Calculated properties

La$_{2}$YAlO$_{6}$ (No. 148) / SevenNet-0 (machine-learned potential) / modulus of rigidity (Hill average) 48.76 GPa / VRH-averaged elastic modulus E 130.3 GPa / c$_{11}$ 235.6 GPa / c$_{12}$ 104.5 GPa / c$_{13}$ 73.60 GPa / c$_{33}$ 218.9 GPa
Ti$_{3}$N (No. 182) / r2SCAN-L (remark: doubtful: the average over energy may be far from the value at the Fermi level itself, and can even change the other way) / electronic density of states near the Fermi level (within about 0.2 eV) 0.543 states/eV per atom
GaN$_{4}$ (No. 12) / PET-OMat-S (machine-learned potential) (remark: without LO-TO splitting) / highest-frequency Γ mode without LO–TO splitting 1378 1/cm
Ta3Cr5 (Cmmm) / DFT-LDA / calculated energy gap 0.00 eV
Y$_{2}$CuO$_{4}$ (No. 139) / MACE-MPA-0 (machine-learned potential) / bulk modulus K 150 GPa
W$_{4}$BC (No. 13), -1.5% isotropic strain within the (100) plane / r2SCAN meta-GGA / average volume per atom 12.6 Å³/atom
NbNi$_{2}$Al$_{5}$ (No. 139) / DFT-LDA (remark: doubtful: it includes the strain energy of another functional's geometry) / E$_{form}$ -0.55 eV per atom
BaRu2Ga5 (Immm) / HSE06 hybrid DFT / calculated energy gap 0.00 eV
Ti$_{3}$Cu$_{2}$In$_{3}$ (No. 189), (0001) plane strained biaxially by +1.6%, remaining dimensions unchanged / TM / total magnetic moment per atom 0.09 μ_B/atom
Cu2GeSe2Te (Imm2) / r2SCAN-L / electronic density of states near the Fermi level (within about 0.2 eV) 0.062 states/eV per atom
σ-Ta$_{2}$Al (No. 136), +2.4% isotropic strain within the (110) plane / r2SCAN meta-GGA / average volume per atom 17.5 Å³/atom
YPt$_{2}$NiGa$_{4}$ (No. 166) / DFT-LDA / electronic density of states near the Fermi level (within about 0.2 eV) 0.429 states/eV per atom